Compound	Symmetry	System	Functional	Remark	Result
tetragonal NiPt(001)	I4_1/amd	film 7.6 angstroms in thickness	LDA	-	net magnetic moment μ 0.44 μB per atom
tetragonal Y2Pd3RhGe4	P-4m2	neutral Pd vacancy (4-fold site), 40-site supercell, all Δμ = 0 relative to the elemental phases	r2SCAN+D3(BJ)-ATM	-	ΔEf 1.94 eV
Y4SiSeS2	P2/m	-	r2SCAN-L	-	N(E) within ~0.4 eV of EF 0.335 states/eV per atom
YI3	-	La substituting for Y in a sheet, 1 in 8	HSE06	-	cell length a 7.734 Å; height difference Δz between the highest and lowest atoms 3.627 Å; average bond length at the dopant site (6 nearest neighbors) 3.169 Å; change in the in-plane area per atom 1.634 %
tetragonal Ta2Nb5Pd	I4/mmm	-	r2SCAN	-	calculated Eg 0.00 eV
rhombohedral RuNi2Cu2(11-20)	R-3m	film 8.9 angstroms in thickness	r2SCAN	-	E_vac − EF 4.46 eV
hexagonal Pd2AsTe(11-20)	P-6m2	film 9.9 angstroms in thickness	HSEsol	doubtful: it includes the strain energy of another functional's geometry	surface formation energy 0.60 J m-2
tetragonal La5CS4	I4/m	-	vdW-DF2	-	N(E) within ~0.2 eV of EF 0.478 states/eV per atom